{"formula": "LaOBr", "sg": "P4/nmm", "xc": "r2SCAN", "electron occupation of the 5d subshell per lanthanum atom": 1.2, "occupied La 5d band center relative to the valence band maximum [eV]": -2.00, "electron occupation of the 4f subshell per lanthanum atom": 0.2, "occupied La 4f band center relative to the valence band maximum [eV]": -1.12, "electron occupation of the 2p subshell per oxygen atom": 4.7, "occupied O 2p band center relative to the valence band maximum [eV]": -1.46}
{"formula": "C22H8F8I4", "sg": "P-1", "xc": "r2SCAN+rVV10", "DOS effective mass md* of the conduction band [mₑ]": 2.1, "effective conduction band density of states (300 K) [cm^-3]": 7.4e+19, "ΔE to next CB [eV]": 0.09, "effective hole mass [mₑ]": 5.1, "hole density-of-states effective mass [mₑ]": 5.2, "VB effective density of states at 300 K [cm^-3]": 2.9e+20}
{"formula": "Rb2Re3S6", "sg": "C2/c", "xc": "r2SCAN", "theoretical lowest direct bandgap [eV]": 1.63, "theoretical fundamental gap including spin–orbit effects [eV]": 1.59}
{"formula": "Rb5AgO2S", "sg": "P4/mmm", "xc": "r2SCAN+rVV10", "hole effective mass in the ab plane [mₑ]": 1.8, "mh* along c [mₑ]": 24}
{"formula": "Ti2PdPt3", "sg": "Cmmm", "xc": "r2SCAN", "compression modulus [GPa]": 224}
{"formula": "Na2TeBr6", "sg": "R-3", "xc": "HSE06", "theoretical energy band gap [eV]": 3.22}
{"formula": "CoRhAs", "sg": "Pnma", "xc": "r2SCAN", "D(EF) [per eV per atom]": 0.52}
{"formula": "Ca2PbNpO6", "sg": "R3", "xc": "r2SCAN+U", "energy above hull (E_hull) [meV/atom]": 65, "calculated density [g/cm³]": 6.61}
{"formula": "MgCoGa5", "sg": "P4/mmm", "xc": "r2SCAN", "CIELAB lightness": 84, "CIE 1976 a* coordinate": 3, "yellowness (b*)": -2, "CIELAB chroma C*": 4}
{"formula": "Na3Y2MoO6", "sg": "C2/m", "xc": "r2SCAN+U shifted to the HSE06 gap", "refractive index at 589 nm normal to the ab plane": 1.91, "refractive index along the a axis at 589 nm": 2.04, "refractive index at 589 nm for light polarized along b": 2.04}
{"formula": "Au8GaSb2", "sg": "C2/m", "xc": "r2SCAN", "ε″ (interband, 0.5 eV)": 103, "ε″ (interband, 0.75 eV)": 62, "ε″ (interband, 1 eV)": 52, "ε″ (interband, 1.25 eV)": 44, "ε″ (interband, 1.5 eV)": 34, "ε″ (interband, 2 eV)": 20}
{"formula": "Ga4Al", "sg": "P4/mmm", "xc": "r2SCAN", "electric field gradient (EFG) Vzz at gallium nuclei [×10²¹ V/m²]": -2.24, "asymmetry parameter of the electric field gradient at Ga": 0.99, "Ga quadrupolar coupling constant CQ (absolute value) [MHz]": 9.24, "highest-frequency Ga NQR line [MHz]": 5.33, "electric field gradient (EFG) Vzz at aluminum nuclei [×10²¹ V/m²]": -0.11, "asymmetry parameter of the electric field gradient at Al": 0.00}